DFT results

NaCl-type SrO–BaO superlattice with (111) orientation, period of 3 + 1 cation planes, relaxed to zero stress by GGA-PBEsol (remark: not checked against measurements) → energy referenced to 0.75 SrO and 0.25 BaO in the rock-salt structure 29.8 meV per formula unit